First-principles data

formula	symmetry	case	measured	theory	remark	result
Sn5S2Se2Te	R-3m	-	-	PBEsol	-	cell volume per atom 26.1 Å³/atom
monoclinic silicon(IV) oxide	#5	uniaxial strain ∥ [010]: -3%	-	optB88-vdW	-	strain-induced change in total energy 3.051 meV atom⁻¹; σ (uniaxial, tension positive) -1.815 GPa
S3 Se3 Zr2	-	sheet, both in-plane lattice constants changed by -1%	-	PET-MAD-S 1.6 (machine-learned potential)	-	strain-induced change in total energy 1.672 meV atom⁻¹; average in-plane stress (tensile positive) -1.077 N/m
orthorhombic Ge5 Si1	#44	+0.5% (001) biaxial strain	-	SevenNet-0 (machine-learned potential)	without LO-TO splitting	ω_max(Γ) 305 1/cm
2H-SiC	P63mc	-	band gap 3.2 eV (2H)	HSE06@PBE	-	computed band gap Eg 3.21 eV
WN	P63mc	-3.6% biaxial strain in the (0001) plane	-	PBEsol	-	out-of-plane strain ε⊥ for the (0001) orientation 2.502 %
zinc rhodate spinel	-	+2% biaxial (001) strain at constant perpendicular cell length	unstrained ZnRh2O4 (spinel, Fd-3m): band gap 2.2 eV (approximate value)	PBE	-	computed minimum direct energy gap 0.782 eV
trigonal Al1 N2 Sc1	#156	under 20 GPa	-	PBEsol	-	computed minimum direct energy gap 2.285 eV